DFT results

- baddeleyite-type hafnium(IV) oxide, (Hᵢ–Nb_Hf) defect complex, charge -1, spin 1/2, about C1 symmetry, nucleus: Nb with 1 H at 1.76 Å and 7 O at 2.08 to 2.32 Å, part of the defect and with the most spin: DD-PBE0 on HSE06 geometries (remark: transition-metal guests' couplings missed their lab check; much of the isotropic part may be the PAW potential's error; the PAW potential put a test molecule's isotropic part far off; the orbital term is left out, and may be large) isotropic HFCC of niobium-93 -305 MHz